Computed values

Calculations on the strontium lead fluoride Sr2PbF6 (Immm, no. 71) with r2SCAN shifted to the HSE06 gap yield a lowest photon energy with direct absorption coefficient α_dir ≥ 1 μm⁻¹ of 6.76 eV, a computed absorption onset relative to the band gap of 0.40 eV, a lowest photon energy with direct absorption coefficient α_dir ≥ 10 μm⁻¹ of 6.88 eV, a coefficient of direct absorption for 589 nm light of 0.00 per μm and an ideal solar conversion efficiency of a 0.5 micron thick PV cell without phonon-assisted absorption of 0.0 %.

With r2SCAN+rVV10 shifted to the HSE06 gap, we obtain for NaB3H8 (Pmn2_1, no. 31) a lowest photon energy with direct absorption coefficient α_dir ≥ 1 μm⁻¹ of 7.18 eV, a computed absorption onset relative to the band gap of 0.24 eV, a lowest photon energy with direct absorption coefficient α_dir ≥ 10 μm⁻¹ of 7.60 eV, a coefficient of direct absorption for 589 nm light of 0.00 per μm and an ideal solar conversion efficiency of a 0.5 micron thick PV cell without phonon-assisted absorption of 0.0 %.

With r2SCAN+rVV10 shifted to the HSE06 gap, we obtain for C11H8O3 (C2/c) a lowest photon energy with direct absorption coefficient α_dir ≥ 1 μm⁻¹ of 3.74 eV, a computed absorption onset relative to the band gap of 0.73 eV, a lowest photon energy with direct absorption coefficient α_dir ≥ 10 μm⁻¹ of 3.91 eV, a coefficient of direct absorption for 589 nm light of 0.00 per μm and an ideal solar conversion efficiency of a 0.5 micron thick PV cell without phonon-assisted absorption of 1.9 %.

Calculations on the bismuth tin tantalum oxide BiSnTaO6 (P-31c, no. 163) with r2SCAN shifted to the HSE06 gap yield a lowest photon energy with direct absorption coefficient α_dir ≥ 1 μm⁻¹ of 4.14 eV, a computed absorption onset relative to the band gap of 0.87 eV, a lowest photon energy with direct absorption coefficient α_dir ≥ 10 μm⁻¹ of 4.67 eV, a coefficient of direct absorption for 589 nm light of 0.00 per μm and an ideal solar conversion efficiency of a 0.5 micron thick PV cell without phonon-assisted absorption of 0.9 %.

Calculations on SrZn(CN2)2 (Cmcm) with r2SCAN shifted to the HSE06 gap yield a lowest photon energy with direct absorption coefficient α_dir ≥ 1 μm⁻¹ of 4.75 eV, a computed absorption onset relative to the band gap of 0.40 eV, a lowest photon energy with direct absorption coefficient α_dir ≥ 10 μm⁻¹ of 5.89 eV, a coefficient of direct absorption for 589 nm light of 0.00 per μm and an ideal solar conversion efficiency of a 0.5 micron thick PV cell without phonon-assisted absorption of 0.0 %.

With r2SCAN shifted to the HSE06 gap, we obtain for the lead titanium oxide PbTiO3 (P2_1/m, no. 11) a lowest photon energy with direct absorption coefficient α_dir ≥ 1 μm⁻¹ of 4.15 eV, a computed absorption onset relative to the band gap of 0.08 eV, a lowest photon energy with direct absorption coefficient α_dir ≥ 10 μm⁻¹ of 4.51 eV, a coefficient of direct absorption for 589 nm light of 0.00 per μm and an ideal solar conversion efficiency of a 0.5 micron thick PV cell without phonon-assisted absorption of 0.0 %.

Calculations on the thallium magnesium chloride Tl4Mg3Cl10 (I4/mmm, no. 139) with r2SCAN+rVV10 shifted to the HSE06 gap yield a lowest photon energy with direct absorption coefficient α_dir ≥ 1 μm⁻¹ of 5.10 eV, a computed absorption onset relative to the band gap of 0.01 eV, a lowest photon energy with direct absorption coefficient α_dir ≥ 10 μm⁻¹ of 5.47 eV, a coefficient of direct absorption for 589 nm light of 0.00 per μm and an ideal solar conversion efficiency of a 0.5 micron thick PV cell without phonon-assisted absorption of 0.0 %.

Calculations on the lithium calcium indium chloride LiCa2InCl6 (R3, no. 146) with r2SCAN+rVV10 shifted to the HSE06 gap yield a lowest photon energy with direct absorption coefficient α_dir ≥ 1 μm⁻¹ of 4.32 eV, a computed absorption onset relative to the band gap of 0.04 eV, a lowest photon energy with direct absorption coefficient α_dir ≥ 10 μm⁻¹ of 4.59 eV, a coefficient of direct absorption for 589 nm light of 0.00 per μm and an ideal solar conversion efficiency of a 0.5 micron thick PV cell without phonon-assisted absorption of 0.0 %.

Calculations on K2AsHF6 (P1) with r2SCAN shifted to the HSE06 gap yield a lowest photon energy with direct absorption coefficient α_dir ≥ 1 μm⁻¹ of 6.55 eV, a computed absorption onset relative to the band gap of 0.06 eV, a lowest photon energy with direct absorption coefficient α_dir ≥ 10 μm⁻¹ of 6.55 eV, a coefficient of direct absorption for 589 nm light of 0.00 per μm and an ideal solar conversion efficiency of a 0.5 micron thick PV cell without phonon-assisted absorption of 0.0 %.

Calculations on CsRb2Al3F12 (R-3m) with r2SCAN shifted to the HSE06 gap yield a lowest photon energy with direct absorption coefficient α_dir ≥ 1 μm⁻¹ of 8.68 eV, a computed absorption onset relative to the band gap of 0.07 eV, a lowest photon energy with direct absorption coefficient α_dir ≥ 10 μm⁻¹ of 10.42 eV, a coefficient of direct absorption for 589 nm light of 0.00 per μm and an ideal solar conversion efficiency of a 0.5 micron thick PV cell without phonon-assisted absorption of 0.0 %.

With r2SCAN+U+rVV10 shifted to the HSE06 gap, we obtain for Mn(H2SO4)2(HSO4)2 (P2_1/c, no. 14) a lowest photon energy with direct absorption coefficient α_dir ≥ 1 μm⁻¹ of 8.15 eV, a computed absorption onset relative to the band gap of 1.66 eV, a lowest photon energy with direct absorption coefficient α_dir ≥ 10 μm⁻¹ of 8.38 eV, a coefficient of direct absorption for 589 nm light of 0.00 per μm and an ideal solar conversion efficiency of a 0.5 micron thick PV cell without phonon-assisted absorption of 0.0 %.

With r2SCAN+U shifted to the HSE06 gap, we obtain for the yttrium nickel palladium oxide Y2NiPdO6 (P2_1/c, no. 14) a lowest photon energy with direct absorption coefficient α_dir ≥ 1 μm⁻¹ of 3.11 eV, a computed absorption onset relative to the band gap of 0.20 eV, a lowest photon energy with direct absorption coefficient α_dir ≥ 10 μm⁻¹ of 3.23 eV, a coefficient of direct absorption for 589 nm light of 0.00 per μm and an ideal solar conversion efficiency of a 0.5 micron thick PV cell without phonon-assisted absorption of 3.2 %.